DFT results

crystal, case, method, result
gaseous Sn(acac), name: (acetylacetonato)tin, ωB97X-D3(BJ), "charge on the Sn atom from Hirshfeld population analysis (HPA) 0.16 e; Hirshfeld charge on the 2,4-pentanedionato ligand -0.16 e; Hirshfeld spin density on Sn 0.91; Hirshfeld spin population on the acetylacetonato ligand 0.10"
gaseous SnFBr2⁺, "singlet, cation of: dibromofluorotin", ωB97X-D3(BJ), charge on the Sn atom from Hirshfeld population analysis (HPA) 0.90 e; charge on the F atom from Hirshfeld population analysis (HPA) -0.20 e; Hirshfeld charge per Br atom 0.15 e
gaseous SnCl2(OH), name: dichloro(hydroxo)tin, ωB97X-D3(BJ), charge on the Sn atom from Hirshfeld population analysis (HPA) 0.56 e; lowest Hirshfeld (stockholder) charge at any one chlorine centre -0.20 e; maximum Hirshfeld partial charge among the Cl atoms -0.17 e; q_Hirshfeld(OH) -0.19 e; Hirshfeld spin density on Sn 0.58; lowest Hirshfeld spin population among the chlorine atoms 0.14
gaseous SnF2(OH)⁻, "singlet, anion of: difluoro(hydroxo)tin", ωB97X-D3(BJ), charge on the Sn atom from Hirshfeld population analysis (HPA) 0.19 e; Hirshfeld charge per F atom -0.41 e; q_Hirshfeld(OH) -0.36 e
gaseous SnHMe3, name: hydridotrimethyltin, ωB97X-D3(BJ), charge on the Sn atom from Hirshfeld population analysis (HPA) 0.47 e; Hirshfeld partial charge on the terminal hydrogen bound to the central tin -0.11 e; Hirshfeld charge on each CH3 ligand -0.12 e
gaseous SnFBr3⁺, "doublet, cation of: tribromofluorotin", ωB97X-D3(BJ), charge on the Sn atom from Hirshfeld population analysis (HPA) 0.70 e; charge on the F atom from Hirshfeld population analysis (HPA) -0.21 e; lowest Hirshfeld (stockholder) charge at any one bromine centre 0.10 e; maximum Hirshfeld partial charge among the Br atoms 0.21 e; Hirshfeld spin density on Sn 0.01; Hirshfeld spin density on F 0.00
gaseous SnF2Cl⁺, "singlet, cation of: chlorodifluorotin", ωB97X-D3(BJ), charge on the Sn atom from Hirshfeld population analysis (HPA) 1.20 e; Hirshfeld charge per F atom -0.16 e; charge on the Cl atom from Hirshfeld population analysis (HPA) 0.12 e
gaseous SnEt2Cl2, name: dichlorodiethyltin, ωB97X-D3(BJ), charge on the Sn atom from Hirshfeld population analysis (HPA) 0.53 e; Hirshfeld charge q(Et) of each ethyl ligand -0.04 e; Hirshfeld charge per Cl atom -0.23 e
gaseous SnCl⁻, "triplet, anion of: tin monochloride", ωB97X-D3(BJ), charge on the Sn atom from Hirshfeld population analysis (HPA) -0.54 e; charge on the Cl atom from Hirshfeld population analysis (HPA) -0.46 e; Hirshfeld spin density on Sn 1.90; Hirshfeld spin density on Cl 0.10
gaseous SnBr2I⁻, "singlet, anion of: dibromoiodotin", ωB97X-D3(BJ), charge on the Sn atom from Hirshfeld population analysis (HPA) 0.12 e; Hirshfeld charge per Br atom -0.37 e; charge on the I atom from Hirshfeld population analysis (HPA) -0.37 e
gaseous SnEt2Cl2⁺, "doublet, cation of: dichlorodiethyltin", ωB97X-D3(BJ), charge on the Sn atom from Hirshfeld population analysis (HPA) 0.64 e; least positive Hirshfeld charge on one ethyl ligand 0.17 e; most positive Hirshfeld charge on one ethyl ligand 0.37 e; Hirshfeld charge per Cl atom -0.09 e; Hirshfeld spin density on Sn 0.15; lowest Hirshfeld spin population on one ethyl ligand 0.10
gaseous SnCl2(OH2)⁻, "doublet, in loosely held pieces, anion of: aquadichlorotin", ωB97X-D3(BJ), charge on the Sn atom from Hirshfeld population analysis (HPA) -0.11 e; Hirshfeld charge per Cl atom -0.38 e; Hirshfeld spin density on Sn 0.89; Hirshfeld spin population ρ_spin of each Cl 0.06